{"formula": "oxygen vacancy (V_O) close to the interface between amorphous HfO2 and amorphous InGaZn4O7", "case": "1.8 Å into the amorphous HfO2 from interface 2, total charge +2, reaction: H in the O vacancy + H on a nearby anion → the vacancy + H2", "xc": "HSE06", "remark": "one path at one site in one model; not checked against measurements", "forward energy barrier [eV]": 1.08}
{"formula": "regular O atom near the a-Al2O3/a-InGaZnO4 interface", "case": "1.6 Å into the amorphous InGaZnO4 from interface 2, total charge +1, reaction: O-H → H on another O, sought towards the channel's middle", "xc": "r²SCAN", "remark": "one path at one site in one model; an end point may not be fully relaxed; may include a change elsewhere in the stack; the reactants have a lower arrangement; not checked against measurements", "forward energy barrier [eV]": 0.04}
{"formula": "SiO2 on biaxially strained Si0.75Ge0.25(001) (in-plane lattice constant of Si)", "case": "Si dangling bond (backed by two Si and one Ge, a centre of the Pb family) near the interface, 0.9 Å into the Si0.75Ge0.25 from interface 1, total charge 0, reaction: Si-H + HF → Si-F + H2", "xc": "r2SCAN+rVV10", "remark": "one path at one site in one model; not checked against measurements", "forward energy barrier [eV]": 1.52}
{"formula": "SiO2 on Si(001)", "case": "Si dangling bond (backed by three Si, a model of the Pb1 centre) near the interface, 0.6 Å into the Si from interface 2, total charge 0, reaction: Si-H + H2O → Si-OH + H2", "xc": "HISS", "remark": "one path at one site in one model; not checked against measurements", "forward energy barrier [eV]": 1.64}